trigonal In₂Ga₄P₅As (P3m1), Pb_Ga (site 2 of 4), Pb doping level: 6.25% by EV93 (remark: doubtful: the moment doesn't fit the electron count, so bands are partly filled on this k-mesh) -> net spin magnetic moment per cell 0.760 Bohr magnetons, maximum site-projected spin moment 0.093 Bohr magnetons
monoclinic Sc₅HfN₆ (C2/m), (010) facet, thickness t = 14.2 Å by r2SCAN -> specific surface energy 2.89 J m-2
Pd5Se2 (P-1), P substituting for Se, 1 in 8 by PBEsol -> ΔE_sub -1.03 eV
Ag2FeSnS4 (Fmm2), Bi substituting for Sn, 1 in 4 by HSE06 (remark: doubtful: it includes the strain energy of another functional's geometry) -> ΔE_sub 1.74 eV
Zr3GeN2 (P63/mmc), neutral N-on-Ge antisite, 36-atom cell by r2SCAN+SOC -> average DOS within approximately ±0.4 eV of the Fermi level 0.378 states/eV per atom
AgZnVO4 (I-4), (100) surface, 5.1 Å film by r2SCAN -> specific surface energy 0.54 J m-2
monoclinic Ta₂W₂S₇Se (Cm), two-dimensional crystal, 1L by HISS (remark: doubtful) -> ionization potential 6.29 eV
monoclinic SrMnF₅ (C2/c) by HISS (remark: not the ground state; doubtful) -> calculated largest gap near EF 4.494 eV
tetragonal Sr₂Ti₂O₅ (P4/mmm), V_O⁰ (site 1 of 2), relative to the pure elements, supercell of 36 atoms by PBEsol (remark: doubtful: the cell isn't fully relaxed) -> formation enthalpy 5.27 eV
tetragonal Ca₄AgAu₃Pb₈ (I-42m) by r2SCAN+SOC (remark: doubtful: it includes the strain energy of another functional's geometry) -> formation energy from the elements -0.43 eV per atom
rhombohedral KNa₂Au₃P₂ (R-3m) by SevenNet-0+D3(BJ) (machine-learned potential) -> compression modulus 36 GPa
monoclinic WIrRh (P2₁/m) by PBEsol -> Debye temperature from elastic wave velocities 427.7 K
rhombohedral InSbSnS (R3m) by SevenNet-l3i5 (machine-learned potential) -> cell volume per atom 32.5 Å³ per atom
orthorhombic RbTlAu₂I₄ (I222), (010) facet, thickness t = 8.5 Å by r2SCAN+rVV10 -> electron affinity χ 3.06 eV
orthorhombic Ba₂In (Pnma), (100) facet, thickness t = 15.7 Å by PET-OMat-S (machine-learned potential) -> specific surface energy 0.33 J m-2
orthorhombic CdSn₇O₈ (Pmm2), two-dimensional crystal, 1L by r2SCAN+rVV10 (remark: doubtful) -> ionization potential 5.64 eV
TiVN (P3m1), (11-20) surface, 7.2 Å film by optB88-vdW -> total magnetic moment per atom 0.14 μB per atom
orthorhombic PdIn₂ (Fddd), (100) facet, thickness t = 8.2 Å by vdW-DF3-opt2 (remark: doubtful: it includes the strain energy of another functional's geometry) -> specific surface energy 0.88 J m-2
hexagonal Mg₂NiAl₃ (P6₃/mmc), V_Ni⁰, 36-atom supercell by HSE12 -> average DOS within approximately ±0.4 eV of the Fermi level 0.254 states/eV per atom
monoclinic La₄GeAsS₂ (P2/m), V_As⁰, 32-atom supercell by r2SCAN -> average DOS within approximately ±0.4 eV of the Fermi level 0.386 states/eV per atom
orthorhombic lead cyanamide (PbCN₂) (Pnma), two-dimensional crystal, 1L by rev-vdW-DF2 -> electron affinity χ 2.63 eV
HfZr3Se4H8 (R3m) by PBEsol -> formation energy from the elements -0.88 eV per atom
trigonal HfPtS₂Se₂ (P3m1), As_Se (next to 3 Pt), 1-in-8 replacement by r2SCAN+rVV10 (remark: doubtful: the moment doesn't fit the electron count, so bands are partly filled on this k-mesh) -> net spin magnetic moment per cell 0.889 Bohr magnetons, maximum site-projected spin moment 0.156 Bohr magnetons
cubic Sc₄Te₃Se (Pm-3m) by LDA -> average DOS within approximately ±0.4 eV of the Fermi level 0.817 states/eV per atom